Computed values

Crystal & Case & Method & Remark & e²qQ/h of ²⁷Al [MHz] & Nuclear quadrupole coupling asymmetry η & Spin density integrated over the atom's Voronoi cell [electrons] & s-orbital spin population in the atom's PAW sphere [electrons] & Integrated p spin density inside the atomic PAW sphere [electrons] & d-orbital spin population in the atom's PAW sphere [electrons] \\
\hline
α-Al₂O₃ & carbon at an interstitial site, charge +1, spin 1/2, about C1 symmetry, nucleus: Al with 6 O at 1.84 to 2.03 Å, 2.5 Å from the atom with the most spin & HSE06 & this charge is never the stable one & 3.36 & 0.82 & 0.006 & 0.002 & 0.001 & 0.002 \\